Computed values

With EOM-CCSD, we obtain for CaCs₂F₄ (space group I4/mmm, tetragonal) an EOM-CCSD average energy of the F-centre absorption band of 3.02 eV, an EOM-CCSD excitation energy of the lowest F-center sub-band of 2.85 eV and a splitting of the F-center band components at the EOM-CCSD level of 0.53 eV.